## AsIrTe (P2₁3, No. 198), Heᵢ center
r2SCAN results
change in the cell's net magnetic moment due to a single helium interstitial: 0.00 μ_B

## Al₄C₄Zr (P3̄m1, No. 164), Heᵢ center
r2SCAN results
change in the cell's net magnetic moment due to a single helium interstitial: 0.00 μ_B

## cubic NiP2 (Pa-3), interstitial He
r2SCAN results
change in the cell's net magnetic moment due to a single helium interstitial: 0.00 μ_B

## Ga₃Sc₄Zn (R3̄m, No. 166), Heᵢ center
r2SCAN results
change in the cell's net magnetic moment due to a single helium interstitial: 0.00 μ_B

## ZnRh2O4 (Fd-3m), interstitial He
r2SCAN results
change in the cell's net magnetic moment due to a single helium interstitial: 0.00 μ_B

## Pd₂Te (Pnma, No. 62), Heᵢ center
r2SCAN results
change in the cell's net magnetic moment due to a single helium interstitial: 0.00 μ_B

## Hf2Ti3Si4 (P21/c), interstitial He
r2SCAN results
change in the cell's net magnetic moment due to a single helium interstitial: 0.00 μ_B

## Hf5O2N5 (C2/m), interstitial He
r2SCAN results
change in the cell's net magnetic moment due to a single helium interstitial: 0.00 μ_B

## PtS-type platinum monoxide, Heᵢ center
r2SCAN results
change in the cell's net magnetic moment due to a single helium interstitial: 0.00 μ_B

## NbRh₃ (Pm3̄m, No. 221), Heᵢ center
r2SCAN results
change in the cell's net magnetic moment due to a single helium interstitial: 0.00 μ_B

## NbRh₂ (Cmmm, No. 65), Heᵢ center
r2SCAN results
change in the cell's net magnetic moment due to a single helium interstitial: 0.00 μ_B

## Ir₂Si₃Y₃ (Cmcm, No. 63), Heᵢ center
r2SCAN results
change in the cell's net magnetic moment due to a single helium interstitial: 0.00 μ_B

## Ni₇Ru (Fm3̄m, No. 225), Heᵢ center
OFR2 results
change in the cell's net magnetic moment due to a single helium interstitial: 1.11 μ_B

## Ge₃Ni₂Y₃ (Cmcm, No. 63), Heᵢ center
r2SCAN results
change in the cell's net magnetic moment due to a single helium interstitial: 0.00 μ_B

## zircon-type YAsO4 (I41/amd), interstitial He
r2SCAN results
change in the cell's net magnetic moment due to a single helium interstitial: 0.00 μ_B